SevenNet-l3i5 (machine-learned potential) run on Hf2InTe4 (No. 10), +3% uniaxial strain along [010] finished: strain energy = 3.432 meV atom⁻¹, σ_uniaxial (tensile > 0) = 1.052 GPa
DFT (r2SCAN) run on WCuAl (Imma) finished: bulk modulus K = 219 GPa
DFT (r2SCAN) run on Sc3VCo4 (No. 123) finished: atomic volume = 14.1 A^3/atom
SG4 run on AgSbSe (No. 62), +1.6% uniaxial strain along [001] finished: atomic volume = 28.4 A^3/atom